Calculated properties

We ran r2SCAN+U on the (100) CrTi<sub>2</sub>O<sub>5</sub> surface in P-1 and found that its anion-site hydrogen adsorption energy ΔE<sub>ads</sub> is 0.06 eV.
We ran r²SCAN on the (0001) magnesium hafnate surface in R-3 (on: anion) and found that its anion-site hydrogen adsorption energy ΔE<sub>ads</sub> is 1.86 eV.
We ran r²SCAN on the (100) CsUVO<sub>6</sub> surface in P2<sub>1</sub>/c and found that its anion-site hydrogen adsorption energy ΔE<sub>ads</sub> is -0.10 eV.
We ran r2SCAN+U on the rhombohedral Mg2MnWO6(11-20) surface in R3 and found that its anion-site hydrogen adsorption energy ΔE<sub>ads</sub> is -0.92 eV.
When the (11-1) surface of CaCo3V4O12 in P1 is calculated with r2SCAN+U, the anion-site hydrogen adsorption energy ΔE<sub>ads</sub> is -0.81 eV.
We ran r2SCAN+U on a (0001) slab of trigonal Ni1 O6 Te1 Ti1 in P-31c, no. 163 and found that its anion-site hydrogen adsorption energy ΔE<sub>ads</sub> is 0.02 eV.
We ran r2SCAN+U on the (130) Cu<sub>3</sub>VO<sub>6</sub> surface in Cmc2<sub>1</sub> and found that its anion-site hydrogen adsorption energy ΔE<sub>ads</sub> is -1.41 eV.
When the (010) surface of NaFeW2O8 in P2/c (on: anion, u: Fe 4) is calculated with r2SCAN+U with 4 eV on Fe, the anion-site hydrogen adsorption energy ΔE<sub>ads</sub> is -0.90 eV.